Computed values

crystal & case & theory & remark & log10 of the uptake rate on Ru(0001) over that on SiO2 (150 °C) \\
\hline
clean Ru(0001) vs. amorphous SiO$_{2}$ with 4.1 OH/nm² & initial uptake of (1-ethyl-1,4-cyclohexadiene)(ethylbenzene)ruthenium after the inhibitor aniline (100 Pa; a layer with a one-molecule gap in each cell wherever it stays), p$_{precursor}$ = 10 Pa & transition-state theory on optB88-vdW//r²SCAN+rVV10 (no better than guessing on published processes) & r2SCAN+rVV10 missed its lab check on sticking probabilities; first steps on ideal surfaces, not a film's selectivity; one patch of a glass that a learned potential made; the reference surface relaxed to a lower form; the slab has a lower form; this approach missed its lab check on selectivity; uptake on Ru(0001) may be too high; uptake on SiO2 is rough & 0.9 \\